Calculated properties

Within HSE06 on r2SCAN+rVV10 geometries, a free-standing (001) film of 6 cation layers cut from polar orthorhombic (Pca21) ZrO2 (polar axis c, with 3 H2O taken up on each face and 1 × (H⁺ taken off on the positive face and H⁺ added on the negative face) per 27 Å² cell) (remark: not checked against measurements; rough, as the bare film leaves this phase) is found to have an E_ads(H2O) per cell vs. the bare slab (negative = favourable) of -5.491 eV.

Within r2SCAN on r2SCAN+rVV10 geometries, a free-standing (010) slab of polar orthorhombic (Pca21) HfO2 with 6 cation layers (polar axis c, with 1 × (O replaced by NH) on each face per 26 Å² cell) (remark: not checked against measurements; the bare film is only metastable) is found to have a substitution energy relative to the clean slab, per O replaced by NH, with NH3 as reactant and H2O as by-product (negative if exothermic) of 1.107 eV.

Within LDA on r2SCAN+rVV10 geometries, a free-standing (001) film of 6 cation layers cut from θ (C2/m) Al2O3 (indexed on a 11.8 × 2.9 × 5.6 Å cell, 2×1 cell, with 2 HCl taken up on each face per 34 Å² cell) (remark: not checked against measurements) is found to have a ΔE_ads per HCl vs. the bare slab (exothermic if negative) of -2.578 eV.

Within LDA on r2SCAN+rVV10 geometries, a free-standing (101) film of 6 cation layers cut from polar orthorhombic (Pca21) Hf0.5Zr0.5O2 (polar axis c, Hf and Zr in alternate planes, with 1 × (F⁻ added on the positive face and O replaced by F on the negative face) per 37 Å² cell) (remark: not checked against measurements; the bare film is only metastable) is found to have a ΔE_rxn per surface charge pair for bare slab + HF → modified slab + H2O of -4.243 eV.

a free-standing (0001) film of 6 cation layers cut from wurtzite (P63mc) ZnO (2×2 cell, with 1 × (OH⁻ added on the positive face and H⁺ added on the negative face) per 36 Å² cell) was studied in PBEsol on r2SCAN+rVV10 geometries (remark: not checked against measurements; unsure, as the film's gap is nearly or fully closed in r2SCAN+rVV10; includes the effect of the field from its faces' net charge; the bare film is only metastable), where its ΔE_rxn per pair of charges added to the faces (clean-slab reference, H2O consumed, exothermic if negative) equals -3.230 eV.